DFT results

crystal; space group; system; functional; remark; result
Y2AgAu4Ga3; P-4m2; -; r2SCAN; -; "V_zz(Y) 3.60 ×10²¹ V/m²; quadrupole asymmetry parameter for yttrium 0.27; V_zz(Ag) -4.22 ×10²¹ V/m²; quadrupole asymmetry parameter for silver 0.00"
La2Ni4Cu5; Fmmm; -; r2SCAN; -; "hyperbolic spectral bandwidth Δ(ħω) 0.00 eV; average interband dielectric loss factor ε″ over the 800–2500 nm band 47"
C11H13BrN2O; P2_1; -; r2SCAN + spin-orbit coupling; -; "valence-band spin splitting 0.00 meV; conduction band spin-splitting energy 2 meV"
TlV2(P2O7)2; P-1; -; r2SCAN+U; -; "energy above the convex hull 0.0 meV/atom; mass density 4.10 g/cm^3; heat of formation with spin-orbit effects included -2.418 eV/atom"
RbRuH2Cl8; P-1; -; r2SCAN+rVV10; -; "mean Rb Bader volume 27.3 Å3; mean Ru Bader volume 11.8 Å3; mean H Bader volume 3.4 Å3; mean Cl Bader volume 28.8 Å3"
Zr4PdAs; P4/mcc; -; r2SCAN; -; "V_zz(Zr) 4.01 ×10²¹ V/m²; quadrupole asymmetry parameter for zirconium 0.20; Zr quadrupolar coupling constant C_Q (absolute value) 17.1 MHz; frequency of the uppermost Zr NQR line 5.08 MHz; V_zz(As) 17.9 ×10²¹ V/m²; quadrupole asymmetry parameter for arsenic 0.00"
K2TiF6; P-3m1; -; r2SCAN; -; "d_NN(Ti–F) 1.87 Å; d_NN(K–F) 2.79 Å"
V2MoSe4S2; P3m1; -; HSE06; -; theoretical bandgap 0.86 eV
strontium vanadate chlorapatite (Sr5V3O12Cl); -; -; HSE06; -; theoretical bandgap 5.59 eV
ZnSbI; Cmcm; -; r2SCAN+rVV10; -; "d_NN(Zn–Sb) 2.62 Å; d_NN(Zn–I) 2.66 Å"
ZnPSeS2; C2/m; -; HSE06; -; theoretical bandgap 2.79 eV
Sc5ZrAl6; Immm; -; r2SCAN; -; density of electronic states at ε_F 0.46 per eV per atom
CsPdH2; Cmcm; -; r2SCAN; -; "V_zz(Cs) 7.26 ×10²¹ V/m²; quadrupole asymmetry parameter for cesium 0.89; Cs quadrupolar coupling constant C_Q (absolute value) 0.602 MHz; frequency of the uppermost Cs NQR line 0.118 MHz; V_zz(Pd) 18.0 ×10²¹ V/m²; quadrupole asymmetry parameter for palladium 0.67"
MnIrGe2; C2/m; -; r2SCAN; -; "n(Mn 3d) per atom summed over filled states 5.8; E_F-referenced center of mass of the occupied Mn 3d partial DOS -2.63 eV; n(Ir 5d) per atom summed over filled states 8.0; E_F-referenced center of mass of the occupied Ir 5d partial DOS -3.43 eV; n(Ge 4s) per atom summed over filled states 1.5; E_F-referenced center of mass of the occupied Ge 4s partial DOS -9.27 eV"
ZrSn3F10; Cmcm; 119Sn Mössbauer spectrum; r2SCAN; -; average isomer shift relative to CaSnO3 or SnO2 4.23 mm/s
Ca2Co2Rh2IrB4; Fmmm; -; r2SCAN; -; "C_abs/V of a small sphere in water (400–700 nm) 18 μm²/μm³; C_abs/V of a small sphere in water (700–1350 nm) 5.4 μm²/μm³"
NaMgIrH4; P21/m; -; r2SCAN; -; formation energy -0.44 eV/atom
CaSc3Pd4; P4/mmm; -; r2SCAN; metallic, and in good metals electrons carry most of the heat; "bulk-to-shear modulus ratio 2.63; compressional wave velocity 4.65 km/s; transverse sound velocity 2.33 km/s; average elastic wave velocity v_m 2.62 km/s; Debye temperature θ_D 293 K; lower limit of lattice thermal conductivity 0.73 W/m-K"
Ba4YbMn3O12; R-3m; -; r2SCAN+U; -; volume per atom 13.6 Å³/atom
Cu3(TeO3)Cl3; P-1; -; r2SCAN+U; -; "average Cu Bader charge 1.01 e; average O Bader charge -1.18 e; average Te Bader charge 2.37 e; average Cl Bader charge -0.62 e"
Ba2Ge2Bi; P4/mbm; -; r2SCAN+rVV10; -; "plasma energy ħω_p 2.90 eV; Fermi-surface rms average of v_F 5.50 ×10⁵ m/s; electrical resistivity times electron MFP 34.2 ×10⁻¹⁶ Ω m²; minimum plasma frequency 2.76 eV; largest principal plasma frequency 3.17 eV; ρλ along the most favorable axis 24.4 ×10⁻¹⁶ Ω m²"
C2H3N; Cmc2_1; -; r2SCAN+rVV10; -; formation energy -0.01 eV/atom
ordered Zr0.5Ti0.5CuSn2; P4mm; -; r2SCAN; -; "n(Sn 5s) per atom summed over filled states 1.4; E_F-referenced center of mass of the occupied Sn 5s partial DOS -7.70 eV; n(Sn 5p) per atom summed over filled states 2.9; E_F-referenced center of mass of the occupied Sn 5p partial DOS -3.28 eV"
Ba3InCl3F6; P6_3/m; -; r2SCAN; -; "d_NN(In–F) 2.10 Å; d_NN(Ba–F) 2.72 Å; d_NN(Ba–Cl) 3.16 Å"
NbRu6Ga5; Cmmm; -; r2SCAN; -; "interband part of Im ε(ω) at a photon energy of 0.5 eV 55; interband part of Im ε(ω) at a photon energy of 0.75 eV 28; interband part of Im ε(ω) at a photon energy of 1 eV 16; interband part of Im ε(ω) at a photon energy of 1.25 eV 10; interband part of Im ε(ω) at a photon energy of 1.5 eV 10; interband part of Im ε(ω) at a photon energy of 2 eV 12"
SrNbIr2Al; I-4m2; -; r2SCAN; -; formation energy -0.65 eV/atom
Cr2Al; I4/mmm; -; r2SCAN; -; "Fermi-level DOS projected onto Cr 3d orbitals (per eV per Cr atom) 0.11; Fermi-level DOS projected onto Al 3p orbitals (per eV per Al atom) 0.015"
Ni3Zn2Al; P4/mmm; -; r2SCAN; -; "d_NN(Ni–Al) 2.45 Å; d_NN(Ni–Zn) 2.48 Å"
C16H13FO3S; P-1; -; r2SCAN+rVV10 shifted to the HSE06 gap; -; "principal refractive index at 589 nm (10° from a) 1.70; refractive index at 589 nm in a direction 31° from the b axis 1.80; refractive index at 28° from [001] at a wavelength of 589 nm 1.99"
K2B12F12·4H2O; P-1; -; r2SCAN; -; "energy above the convex hull 241 meV/atom; atomization energy per atom 4.77 eV/atom; mass density 2.02 g/cm^3"
Sr2Ir2Al3; C2/m; -; r2SCAN; -; stiffness coefficient c46 6.3 GPa
CeCoSiN; P4/nmm; -; HSE06; -; maximum magnitude of the atomic-sphere moment μ(Ce) 0.89 μB